With MS0, we obtain for AgF₈Sr₂Y (space group I4/mmm, #139) (remark: doubtful) a hole effective mass (harmonic mean over directions) of 7.559 m0.
With DFT-LDA, we obtain for BeNa2SiSe4 (space group I-4) a hole effective mass (harmonic mean over directions) of 0.459 m0.
With GGA-PBEsol, we obtain for ordered AgCa₀.₅Sr₀.₅Cl₃ (space group R3, #146) (remark: doubtful) a hole effective mass (harmonic mean over directions) of 1.325 m0.
With r2SCAN+D3(BJ), we obtain for ordered In₀.₅Ga₀.₅S (space group R3m, #160) a hole effective mass (harmonic mean over directions) of 0.400 m0.